Calculated properties

According to rev-vdW-DF2, In₂Se₃S₂ in Cm, monoclinic (remark: doubtful: the cell and its end members may not have kept one structure) has an energy of mixing from In2Se5 and In2S5 in the C2/m structure of 24.10 meV/atom.